Computed values

Bi₂OS₂ (space group Cmc2₁), point defect Pb(Bi) (3-fold site), 1 of 12 replaced by DFT-r2SCAN => substitutional energy 0.7 eV
barium hexafluoronickelate(IV) (BaNiF₆) (space group R3̄m), (112̄0) facet, 7.3 Å slab by DFT-r2SCAN => conduction band minimum below the vacuum level 6.9 eV